* KIrPtGe2 (I-4m2): r2SCAN ε2 at 0.5 eV excluding the intraband (Drude) term 15, ε2 at 0.75 eV excluding the intraband (Drude) term 4.5, ε2 at 1 eV excluding the intraband (Drude) term 5.2, ε2 at 1.25 eV excluding the intraband (Drude) term 9.0, ε2 at 1.5 eV excluding the intraband (Drude) term 15, ε2 at 2 eV excluding the intraband (Drude) term 15